We ran r²SCAN on diffusion of interstitial beryllium in theta-aluminum(III) oxide (path: the lowest for long-range travel along one line, charge +2) (remark: a rival form or path lies close; it may have changed its form; not checked against measurements) and found that its diffusion barrier at -2% equibiaxial strain in the (001) plane is 0.458 eV.